First-principles data

WCl₆* + Si* → WCl₅* + SiCl* step on Si-terminated tetragonal WSi₂(112) bearing a Si precoverage of 14.5 atoms per nm², slab area 1.24 × 10⁻¹⁴ cm² per cell / rev-vdW-DF2 (remark: the surface itself rearranges; the search may have missed a lower arrangement of the layer) / dTS(W-Cl), breaking bond 2.71 Å / Cl–Si distance in the transition state, forming bond 2.29 Å / imaginary frequency of the transition state (magnitude, rigid slab) 27 cm⁻¹ / net Bader charge on the adsorbate in the activated complex -0.99 e / zero-point energy correction to the forward activation energy -0.02 eV